DFT results

monoclinic AsIn3P2 (Cc, No. 9), (010) slab, In2AsP-terminated, with In2P2 beneath, from the bulk band edges; r²SCAN+rVV10; ionization energy 5.30 eV
monoclinic Ag3F8 (P21/c, No. 14), (11-1) slab, terminated by half a plane of F, with F, Ag, half a plane of F and F beneath; DFT (r2SCAN); moment within spheres of topmost atoms (Ag) 0.00 μB